Calculated properties

At the DFT-r2SCAN level, Ba4In2Am2O11 (Amm2) shows an occupation n_6d per Am atom of 1.5, an americium 6d band centre (filled states only, valence band top at zero) of -3.55 eV, an occupation n_5f per Am atom of 5.9, an americium 5f band centre (filled states only, valence band top at zero) of -1.31 eV, an occupation n_2p per O atom of 5.0 and an oxygen 2p band centre (filled states only, valence band top at zero) of -2.76 eV. According to DFT-r2SCAN, Mg2AuSn (P4/mmm) has a shear elastic modulus of 13.9 GPa, a Young's modulus E of 38.7 GPa, a Poisson coefficient of 0.39, a density ρ of 7.34 g cm⁻³, a bulk modulus −V(∂P/∂V) of 60.7 GPa and a universal anisotropy index A^U of 1.0. At the DFT-r2SCAN level, Ta4RhC2 (Cmcm) shows an imaginary part of the interband dielectric function at 0.5 eV of 80, an imaginary part of the interband dielectric function at 0.75 eV of 57, an imaginary part of the interband dielectric function at 1 eV of 48, an imaginary part of the interband dielectric function at 1.25 eV of 30, an imaginary part of the interband dielectric function at 1.5 eV of 26 and an imaginary part of the interband dielectric function at 2 eV of 23. At the DFT-r2SCAN level, KSc(SeO3)2 (P63mc) shows a distance between the nearest selenium and oxygen atoms of 1.70 Å, a distance between the nearest scandium and oxygen atoms of 2.08 Å and a distance between the nearest potassium and oxygen atoms of 2.97 Å.